Computed values

the reaction SiBr* → Br* + Si* on Si-terminated tetragonal MoSi2(112) by r2SCAN+rVV10//rev-vdW-DF2 (remark: the same calculation in rev-vdW-DF2 missed its lab check; the surface itself rearranges) → activation barrier from the adsorbed reactant 0.28 eV
the reaction Ru(chd)(CO)3* → Ru(chd)(CO)2* + CO* on Ru(0001) precovered with 5.0 O per nm², 1.59 nm² cell, chd: 1,3-cyclohexadiene by optB88-vdW//rev-vdW-DF2 (remark: the same calculation in rev-vdW-DF2 missed its lab check on clean surfaces' barriers) → activation barrier from the adsorbed reactant 0.11 eV, energy of the transition state relative to the gas-phase reactant -2.60 eV, energy of the transition state less that on the clean surface, both relative to the gas 0.74 eV
reaction Mo(CH2CHCH2)Cp(CO)2* → Mo(cyclo[CCHCHCHCH])(CH2CHCH2)(CO)2* + H* on Mo(110) precovered with 1.1 (Cp) per nm², A = 1.75 nm² by RPBE//rev-vdW-DF2 (remark: it may split as it lands) → activation barrier from the adsorbed reactant 1.20 eV
the reaction Ir(CH2CHCH2)(CO)2* → Ir(CH2CHCH2)(CO)* + CO* on Al/Ir-terminated IrAl(110) by optB88-vdW//rev-vdW-DF2 (remark: the same calculation in rev-vdW-DF2 missed its lab check) → activation barrier from the adsorbed reactant 0.24 eV
cyclo[CCCHCHCCHCHCH](ads) → CCHCHCHCCHCHC(ads) on Rh(111) by rev-vdW-DF2 (remark: this method missed its lab check) → activation barrier from the adsorbed reactant 0.98 eV
CH₃NH* → CH₂NH* + H* on the Ni/Si-terminated NiSi(010) surface (lattice parameters b < a < c) by r2SCAN+rVV10//rev-vdW-DF2 (remark: the same calculation in rev-vdW-DF2 missed its lab check; the barrier may be too low, as DFT didn't follow the whole path) → activation barrier from the adsorbed reactant 0.74 eV
reaction Ir(MeCp)(chd)* → Ir(chd)* + (MeCp)* on Ir(111) precovered with 5.0 O per nm², 1.61 nm² cell, chd: 1,3-cyclohexadiene by rev-vdW-DF2 (remark: this method missed its lab check on clean surfaces' barriers; the barrier may be too high, as the path starts above the reactants' lowest state; DFT didn't follow the whole path) → activation barrier from the adsorbed reactant 0.79 eV
dissociation of adsorbed SiHI₂ into adsorbed SiI₂ and an adsorbed H atom on Ni-terminated δ-Ni₂Si(100) (axes b < a < c) by RPBE//rev-vdW-DF2 → activation barrier from the adsorbed reactant 0.29 eV
the reaction Ti(CH3)Cl2* → TiCl2* + CH3* on Si-terminated C54-TiSi2(111) by rev-vdW-DF2 (remark: this method missed its lab check; a pose that displaces a surface atom is lower) → activation barrier from the adsorbed reactant 0.06 eV
surface reaction CH₃NCH₂* → CH₃NCH* + H* on the Al-terminated γ-TiAl(110) surface by rev-vdW-DF2 (remark: this method missed its lab check) → activation barrier from the adsorbed reactant 0.38 eV, energy of the transition state relative to the gas-phase reactant -1.17 eV
the reaction WO2F* → WO2* + F* on Si-terminated tetragonal WSi2(112) by optB88-vdW//rev-vdW-DF2 (remark: the same calculation in rev-vdW-DF2 missed its lab check) → activation barrier from the adsorbed reactant 0.40 eV
the reaction MoH(Cp)* → Mo(Cp)* + H* on Mo/N-terminated β-Mo2N(001) by rev-vdW-DF2 (remark: this method missed its lab check) → activation barrier from the adsorbed reactant 0.63 eV